DFT results

Zr12PtIn3 (#123) by DFT-r2SCAN → abs. cross section per particle volume (small sphere in water, 400–700 nm) 17 μm²/μm³, abs. cross section per particle volume (small sphere in water, 700–1350 nm) 4.1 μm²/μm³
Sc3ZnAl2 (P4/mmm) by DFT-r2SCAN → formation enthalpy -0.46 eV/atom
ScMgRu4Ga2 (#123) by DFT-r2SCAN → formation enthalpy -0.28 eV/atom
Rb2HgNiF6 (#225) by r2SCAN+U shifted to the HSE06 gap → direct optical absorption onset E_onset at 10 μm⁻¹ 5.24 eV, absorption coefficient at 589 nm from direct transitions 0.00 per μm, ideal solar conversion efficiency of a 0.5 micron thick PV cell without phonon-assisted absorption 0.0 %